Calculated properties

crystal; symmetry; functional; result
cadmium sulfite; R-3, #148; r2SCAN meta-GGA; elastic constant (C15) 2.2 GPa
Co2Na7RbO6; C2/m, #12; r2SCAN+U; "elastic constant (C44) 19.7 GPa; elastic constant (C55) 30.6 GPa; elastic constant (C66) 11.5 GPa; elastic constant (C15) -2.0 GPa; elastic constant (C25) -2.8 GPa; elastic constant (C35) -7.4 GPa"